Calculated properties

Q: What does PBEsol give for LaBaS2F (P4/nmm) (+1% biaxial strain in the (100) plane)?
A: The volume is 25.4 Å³ per atom.

Task: estimate the r²SCAN+rVV10 result for VHf2S3Te3 (P3m1).
Answer: volume 25.0 Å³ per atom